[Meep, on r2SCAN] TaNbMoSi6 [C222] (remark: a lower bound): wire-grid extinction ratio (ER) at λ = 365 nm = 67.6 dB
[r2SCAN+rVV10] ZnIn2S4 [R3m]: net spin moment = 0.00 μB per atom
[DFT-HSE06] ordered TiGe₀.₇₅Si₀.₂₅O₄ [P4̄2m], temperature: 300: lattice part of the thermal conductivity parallel to c at 300 K (Boltzmann transport theory, HSE06 hybrid DFT) = 15.15 W/m-K
[DFT-r2SCAN] Ti₄N₃ [Cmmm]: ω_log = 34.7 meV, λL (clean limit, r2SCAN) = 58 nm, clean-limit coherence length (r2SCAN) = 229 nm, relative spread of the superconducting gap Δk across the Fermi surface in r2SCAN = 85 %, r2SCAN-calculated λ × mean-squared phonon energy = 880 meV²